When amorphous Hf0.9Zn0.1O1.38N0.35 in contact with gallium nitride is calculated with r2SCAN with hybrid band edges (remark: a learned potential made the glass; this method failed a lab check: barrier for electrons), the conduction-band offset ΔEc (Hf0.9Zn0.1O1.38N0.35 minus GaN) is 1.43 eV.